Calculated properties

According to transition-state theory on rev-vdW-DF2//r2SCAN+rVV10, the reaction MoO2Cl2 → MoOCl2* + O* at a full inhibitor layer of butanethiol (bound by BuSH → C4H9S* + ½ H2; 5.7 per nm²), less one molecule per cell, on clean Ru(0001) (surface cell area 1.57 nm², p = 10 Pa) (remark: not checked against measurements; from a constrained structure, not a true saddle; the adsorbed precursor is ionized, so this holds only at about one per cell; the inhibitors move aside, over an unknown barrier; the product can fall back, so it assumes a further step that takes 1 s; the top may be a constrained point on the way into the layer; with estimated vibrations) has a lg(r$_{net}$ / s⁻¹) per site, competing pathways excluded, T = 250 °C of -0.1, a lg(r$_{net}$ / s⁻¹) per site, competing pathways excluded, T = 400 °C of -1.6 and a lg(r$_{net}$ / s⁻¹) per site, competing pathways excluded, T = 550 °C of -3.7.
According to r2SCAN-D4//ωB97X-D3(BJ), the gas-phase dissociative ionization e⁻ + GeH3(iPr) → GeH2(iPr) + H⁺ + 2 e⁻ (remark: not checked against measurements) has a thermochemical onset at 0 K of 17.08 eV.
According to r2SCAN, Sc-substituted polar orthorhombic ZrO$_2$ with Sc on 6.25% of cation sites and 1.56% of the O sites vacant to compensate it ((001) film, ε$_{xx}$ = ε$_{yy}$ = -2%, single SQS cell (Zr$_{30}$Sc$_2$O$_{63}$)) (remark: not checked against measurements) has a cell parameter a of 5.171 angstrom, a cell length b of 4.969 angstrom and a lattice constant c of 5.174 angstrom.
At the HSE06 level, an O vacancy near the interfaces of Hf$_{0.5}$Zr$_{0.5}$O$_2$ over SiO$_2$ on Si(001) (1.7 Å into the amorphous SiO2 from interface 3, the second interface of SiO2 with Hf0.5Zr0.5O2, at a site bonded to 2 Si) (remark: one site in one model) shows a spin-only total magnetic moment of the supercell, charge state +2 of 0.00 Bohr magnetons and a shortest Si-Si distance across the vacancy in charge state +2 of 4.51 angstrom.
At the HSE06 on r2SCAN geometries level, an O atom (bonded to 2 Ga and 1 Zn; 3.86 Å from the defect) at interstitial H (charge +1; as a hydroxyl; nearest metals In at 2.5 Å, In at 2.7 Å, Ga at 3.0 Å, In at 3.2 Å and In at 3.3 Å) in amorphous In-Ga-Zn oxide (In:Ga:Zn = 1:4:1) (remark: such values missed their lab check; a learned potential made the glass) shows a ¹⁷O QCC (C_Q) of 5.25 MHz.
At the r2SCAN+rVV10 level, Hf-site vacancy in a freestanding monolayer of the 1T polytype of HfSe$_2$ (remark: the carrier is lower when delocalised; the same atoms are lower as another defect; such values missed their lab check) shows a (2+/0) defect level above the top of the valence band of -0.46 eV, a (2+/0) defect level below the bottom of the conduction band of 1.42 eV and a position of the +2/0 defect transition level relative to E$_{vac}$ of -6.36 eV.
According to PBE0-D3(BJ), the gas-phase reaction AlMe2(NC4H8) → AlMe2 + NC4H8 (NC4H8: pyrrolidino) has an Al-N bond distance to the departing ligand in the reactant complex of 1.777 angstrom, a total Wiberg-Mayer bond order to the dissociating ligand of 0.93, a compliance-based force constant of the bond that breaks of 374 N/m, a q$_{Bader}$(leaving ligand) in the reactant of -0.80 e and a vertical electronic dissociation energy (unrelaxed fragments) of 400 kJ/mol.
According to harmonic transition-state theory on r2SCAN+rVV10//rev-vdW-DF2, CH$_3$CCHC* → CH$_2$CCHC* + H* on Ni/Si-terminated NiSi(111) (remark: the same calculation in rev-vdW-DF2 missed its lab check on barriers) has a 200 °C forward rate constant, log10(k/s⁻¹) of 0.0, a 300 °C forward rate constant, log10(k/s⁻¹) of 2.0, a 400 °C forward rate constant, log10(k/s⁻¹) of 3.5 and a log₁₀(k_−1/s⁻¹), reverse step, per site with θ = 1 for each reacting adsorbate, T = 300 °C of 2.5.
According to PBEsol on r2SCAN+rVV10 geometries, a freestanding ZrO$_2$ membrane with (100) faces and 8 cation layers, derived from the tetragonal P42/nmc polymorph (H$_2$O adsorbed on both surfaces at 4 per 37 Å² each, indexed to lattice parameters 3.6, 3.6 and 5.2 Å) (remark: not checked against measurements; some molecules are loosely bound and turn easily; sensitive to the arrangement of H) has a magnitude of the vacuum-level step across the film of 0.01 eV.
At the HSE06 on r2SCAN geometries level, one additional Ca atom in an sp²-bonded amorphous BN network (Fermi energy at midgap) (remark: not checked against measurements; the glass is a bond-switching model; no lower charge was tried; the guest binds to a flaw of the glass in some cells; this method may prefer other sites) shows a most stable charge state of 0.00 e.
According to TASK, YRu2Si2 in I4/mmm (remark: not checked against measurements) has a specific Sharvin conductance, (001) plane of 0.658 ×10¹⁵ S/m², a specific Sharvin conductance, (100) plane of 0.508 ×10¹⁵ S/m², a specific Sharvin conductance, (110) plane of 0.486 ×10¹⁵ S/m², a specific Sharvin conductance, (101) plane of 0.539 ×10¹⁵ S/m², a specific Sharvin conductance, (111) plane of 0.491 ×10¹⁵ S/m² and an average Sharvin conductance per unit area over all plane orientations of 0.556 ×10¹⁵ S/m².
At the scalar-relativistic LDA level, a two-atom system of uncharged K and Se in free space (b = 0 trajectory on the lowest electronic state found, as a function of relative translational energy) (remark: not checked against measurements) shows a turning-point distance for a collision energy of 1 eV of 1.927 angstrom, a turning-point distance for a collision energy of 3 eV of 1.814 angstrom, a turning-point distance for a collision energy of 10 eV of 1.588 angstrom, a turning-point distance for a collision energy of 30 eV of 1.319 angstrom, a turning-point distance for a collision energy of 100 eV of 1.035 angstrom and a turning-point distance for a collision energy of 300 eV of 0.771 angstrom.
At the r2SCAN with semicore states level, an O atom (bonded to 3 In and 1 Ga at 1.87 to 2.42 Å) in low-density a-InGaZnO$_4$ (ρ = 5.53 g/cm³) (pristine structure from quench run 2) (remark: such values missed their lab check; a learned potential made the glass) shows a ¹⁷O QCC (C_Q) of 2.84 MHz.
According to r2SCAN+rVV10//rev-vdW-DF2, CH$_3$CCHC(CH$_2$)O* → CH$_3$CCHCCH$_2$* + O* on Al/Co-terminated CoAl(110) (remark: not checked against measurements; the slab's lower magnetic state isn't used) has a ΔE$_{rxn}$ (species adsorbed separately) of -0.66 eV.
According to HSE06, substitutional Cl at the O site in a-InGaZnO with In:Ga:Zn = 2:3:1 (O site with Ga–O = 1.83 Å and In–O = 2.01, 2.33 Å before defect formation, E$_F$ = E$_{CBM}$, chemical potentials from ½Cl$_2$ and ½O$_2$) (remark: a learned potential made the glass; not checked against measurements; one site in one model; the ion has left its site, so it's more like an interstitial near a neutral vacancy) has a defect formation energy E^f[X^q] for q = -1 of 2.46 eV.
At the r2SCAN+rVV10 level, tetragonal (P42/nmc) Hf0.5Zr0.5O2 with Lu on 12.5% of the cation sites and Nb on 12.5% of the cation sites (stress-free, one quasi-random Hf12Zr12Lu4Nb4O64 cell) (remark: not checked against measurements) shows a shortest cell edge in the pseudocubic setting of 5.079 angstrom, a second-longest pseudocubic lattice parameter of 5.093 angstrom and a maximum pseudocubic lattice parameter of 5.181 angstrom.
According to rev-vdW-DF2//r2SCAN+rVV10, the reaction Cl(g) + H* → HCl(g) (abstraction by a radical) at a surface Si atom that is rebonded to a step on H-terminated Si(001)-(2×1) with rebonded SB steps (cell cross-section 4.73 nm² parallel to the surface) (remark: r2SCAN+rVV10 missed its lab check on barriers; no saddle was found; the barrier from the intact adsorbed state is unknown; the path is probably at a poor site) has an overall energy barrier including desorption (largest rise from any state to a later one) of 0.24 eV.
At the scalar-relativistic MP2 level, an isolated pair of neutral Sc and Bi atoms (lowest electronic state found, head-on collision, by centre-of-mass energy) (remark: not checked against measurements) shows a turning-point distance for a collision energy of 300 eV of 0.904 angstrom, a turning-point distance for a collision energy of 1000 eV of 0.652 angstrom and a turning-point distance for a collision energy of 3000 eV of 0.4613 angstrom.
At the transition-state theory on HSE06-D3(BJ)//r2SCAN+rVV10 level, the ligand transfer O* + SF4 → O-SF3* + F*, which hands F to a top Co atom (originally bonded to 5 O) on clean (100) surface of CoO (simulation cell with a 1.42 nm² cross-section parallel to the surface) (remark: not checked against measurements; a higher saddle may lie on the way; a surface atom is also pulled from its site) shows a common logarithm of the elementary-step rate constant in s⁻¹ at 150 °C, referenced to the adsorbed state of -4.3, a common logarithm of the elementary-step rate constant in s⁻¹ at 250 °C, referenced to the adsorbed state of -1.0 and a common logarithm of the elementary-step rate constant in s⁻¹ at 350 °C, referenced to the adsorbed state of 1.2.
At the RPBE on rescaled r2SCAN geometries level, vacancy-trapped oxygen in Os in P6$_3$/mmc (vacancies in thermal equilibrium, H$_2$O and H$_2$ partial pressures of 1 bar each, neglecting compound formation) (remark: not checked against measurements) shows a log10 of the oxygen solubility (atoms per host atom) at 100 °C of -66.5, a log10 of the oxygen solubility (atoms per host atom) at 400 °C of -37.7 and a log10 of the oxygen solubility (atoms per host atom) at 800 °C of -24.3.
At the r2SCAN on r2SCAN+rVV10 geometries level, a free-standing (112) film of 8 cation layers cut from tetragonal (P42/nmc) HfO2 (indexed on a 3.6 × 3.6 × 5.2 Å cell, with 2 H2O taken up on each face per 36 Å² cell) (remark: not checked against measurements) shows an energy of the parent bulk crystal relative to the bulk monoclinic (P21/c) phase of 147.5 meV per cation.
At the r2SCAN+rVV10 level, the band of the rock of CH3 bonded to C (mixed with the C-C stretch of CH3 bonded to C; the 3rd highest in wavenumber of 4 such; 5 modes per cell) at the reacting site after the step Hf(NEtMe)4 → Hf(NEtMe)3* + NEtMe* on bare beta-Si$_3$N$_4$ (0001) (cell covering 1.5 square nanometres) (remark: such values missed their lab check in r2SCAN+rVV10; the product may have lower forms) shows a harmonic vibrational frequency (intensity-weighted average) of 1034 1/cm.
According to rev-vdW-DF2//r2SCAN+rVV10, the reaction O-H* + MoO2Cl2 → O-MoO2Cl* + HCl at a full inhibitor layer of methanethiol (bound by MeSH + OH* → CH3S* + H2O; 4.5 per nm²), less one molecule per cell, on amorphous Al$_2$O$_3$ surface with an OH density of 7.2 nm⁻² (cell footprint 1.11 nm²) (remark: not checked against measurements; one patch of a glass that a learned potential made; the separated products may be too high; the slab has a lower form) has a ΔE$_{rxn}$ (separated reactants → separated products) of -0.20 eV.
At the r2SCAN level, an O atom (bonded to 3 Ga; to 1 In and 3 Ga without the defect; 3.89 Å from the defect) at interstitial H (charge -1; as a hydroxyl; nearest metals Ga at 2.3 Å, Ga at 2.5 Å, In at 2.7 Å, Ga at 2.9 Å and In at 3.1 Å) in a-InGaO (In:Ga = 1:2) (remark: not checked against measurements; a learned potential made the glass; metals trap two of the electrons, and in HSE06 such forms are almost never as stable as charge +1; without the cell's charged background, about 0.2 eV higher per unit of positive charge; with the core hole its sign may differ) shows an O 1s binding energy shift without final-state effects, relative to the O average in the defect-free film of -0.05 eV and an O 1s binding energy shift in the initial-state approximation, relative to the same atom without the defect of -0.24 eV.